Q: What does r2SCAN give for Co substituting for Al at the Σ3 (112)[1$\bar{1}$0] symmetric tilt grain boundary in CsCl-type RuAl (solute concentration per unit boundary area: 4.59 nm⁻²)?
A: The minimum Co-Ru internuclear distance is 2.55 Å, the minimum Co-Al internuclear distance is 2.99 Å, the Bader charge on the cobalt solute is 0.26 e, the grain boundary expansion relative to the clean boundary, measured along the boundary normal is -0.01 Å and the Co impurity moment is 2.01 μ_B.

Task: estimate the r2SCAN result for Co solute at the (11$\bar{2}$3)[1$\bar{1}$00] STGB in hcp Ru (sitting substitutionally on Ru positions, solute excess counted as 3.63 solute atoms per nm²) (remark: the solute changed the boundary's structure).
Answer: minimum Co-Ru internuclear distance 2.44 Å, Bader charge on the cobalt solute 0.23 e and grain boundary expansion relative to the clean boundary, measured along the boundary normal -0.08 Å